Simulation summary

Calculations on Cd migration by the vacancy mechanism in ScAl (space group Pm-3m) (on Al's site, paired with a vacancy of Al) with r²SCAN yield a Bader charge on Cd in the most stable configuration of -1.17 e, a μ(Cd) in the lowest-energy state of 0 Bohr magnetons, a ΔV_rel (ground state) of 2.8 Å³, a d_min(Cd-Sc) in the lowest-energy configuration of 2.93 Å and a d_min(Cd-Al) in the lowest-energy configuration of 3.32 Å.
With r²SCAN, we obtain for Cd diffusing by the vacancy mechanism in cubic NbC (space group Fm-3m) (C-site substitutional–vacancy pair, vacancy also on the C site) a Bader charge on Cd in the most stable configuration of -0.43 e, a μ(Cd) in the lowest-energy state of 0 Bohr magnetons, a ΔV_rel (ground state) of 15.6 Å³, a d_min(Cd-Nb) in the lowest-energy configuration of 2.53 Å and a d_min(Cd-C) in the lowest-energy configuration of 3.16 Å.
Calculations on Cd on the N site (Cd_{N}) in cubic WN (space group Pm-3m) with r²SCAN yield a net Bader charge of cadmium of 0.36 e, a magnetic moment on the Cd atom of 0 Bohr magnetons, an Ω_rel of 12.1 Å³, a minimum Cd-N distance of 2.26 Å and a minimum Cd-W distance of 2.67 Å.
Calculations on Cd migration by the vacancy mechanism in WC (space group P-6m2) (on C's site, paired with a vacancy of C) with r²SCAN yield a Bader charge on Cd in the most stable configuration of -0.09 e, a μ(Cd) in the lowest-energy state of 0 Bohr magnetons, a ΔV_rel (ground state) of 14.5 Å³, a d_min(Cd-W) in the lowest-energy configuration of 2.39 Å and a d_min(Cd-C) in the lowest-energy configuration of 2.40 Å.
With r²SCAN, we obtain for the Cl-P pair (Cl_{Te}–P_{Te}) in zinc-blende CdTe (in the q = 0 charge state) a net atomic charge from Bader analysis for one Cd atom 2.0 Å from the center of the defect of 0.59 e, an avg. Bader charge (2 Cd sites, 3.5 Å from defect center) of 0.61 e, an avg. Bader charge (2 Cd sites, 3.6 Å from defect center) of 0.69 e, an avg. Bader charge (2 Te sites, 3.8 Å from defect center) of -0.59 e, a net atomic charge from Bader analysis for one Cd atom 4.8 Å from the center of the defect of 0.60 e and a net atomic charge from Bader analysis for one Cd atom 4.9 Å from the center of the defect of 0.69 e.
With r²SCAN+rVV10, we obtain for one Cd atom on free-standing monolayer 1H-MoSe2 with a vacancy of one Mo and three of its Se neighbours (cut from the upper face) (where it lands from below) a Q_B(Cd) of 0.44 e, a Hirshfeld-partitioned spin magnetization on Cd of 0.00 Bohr magnetons, a spin moment of the whole cell (N↑ − N↓) of 0.0 Bohr magnetons, a shortest Cd-Se distance of 2.67 Å and a shortest Cd-Mo distance of 2.83 Å.
With r²SCAN, we obtain for Cd on the Ti site (Cd_{Ti}) in tetragonal TiAl3 (space group I4/mmm) a net Bader charge of cadmium of -0.60 e, a magnetic moment on the Cd atom of 0 Bohr magnetons, an Ω_rel of 7.4 Å³ and a minimum Cd-Al distance of 2.77 Å.
Calculations on Cd diffusing by the vacancy mechanism in cubic NiSi2 (space group Fm-3m) (Si-site substitutional–vacancy pair, vacancy also on the Si site) with r²SCAN yield a Bader charge on Cd at the saddle point of 0.30 e, a magnetic moment of Cd at the transition state of 0 Bohr magnetons, a transition-state relaxation volume of 0.4 Å³, a nearest cadmium-nickel distance at the transition state of 2.48 Å and a nearest cadmium-silicon distance at the transition state of 2.69 Å.
Calculations on Cd on the Al site (Cd_{Al}) in trigonal Ni2Al3 (space group P-3m1) (lowest-energy inequivalent site) with r²SCAN yield a net Bader charge of cadmium of -0.20 e, a magnetic moment on the Cd atom of 0 Bohr magnetons, an Ω_rel of 6.0 Å³, a minimum Cd-Ni distance of 2.52 Å and a minimum Cd-Al distance of 2.73 Å.
Calculations on Cd diffusing by the vacancy mechanism in cubic Mo (space group Im-3m) (Mo-site substitutional–vacancy pair, vacancy also on the Mo site) with r²SCAN yield a Bader charge on Cd at the saddle point of -0.24 e, a magnetic moment of Cd at the transition state of 0 Bohr magnetons, a transition-state relaxation volume of -2.9 Å³ and a nearest cadmium-molybdenum distance at the transition state of 2.76 Å.